compound & symmetry & system & theory & Bader charge on Hf for defect charge state q = +1 [e] & Bader charge on Hf for defect charge state q = 0 [e] \\
\hline
cubic Ga7AlAs8 & F-43m & Hf replacing Al (Hf_Al), an ordered alloy & r²SCAN & 1.83 & 1.65 \\